compound, case, functional, remark, result
clean (0001) surface of ruthenium, "reaction PhPO3H2 → C6H6O3P* + H* (by O-H scission; PhPO3H2 = phenylphosphonic acid), 1.01 nm² surface unit cell", r²SCAN+rVV10, not checked against measurements, reaction energy (from the separated reactants to the adsorbed products) -5.06 eV
the reaction MoHCp(CO)* → MoCp(CO)* + H* on Mo(110), -, RPBE//rev-vdW-DF2, "this method puts whole depositions too far uphill; close to its periodic image, so may depend on the cell's size", reaction energy (each species adsorbed separately) 0.70 eV